{"formula": "H2HgGeO4", "sg": "Pmc2_1", "case": "on the lattice of H2HgSiO4", "xc": "SCAN", "remark": "doubtful: a control may not isolate what it is meant to, or may not be quite as described", "hole conductivity effective mass (directional harmonic mean) [m_e]": 1.728}
{"formula": "Al3InN4", "sg": "I4/mmm", "case": "+1.2% uniaxial strain along [001]", "xc": "LDA", "remark": "doubtful", "hole conductivity effective mass (directional harmonic mean) [m_e]": 0.457}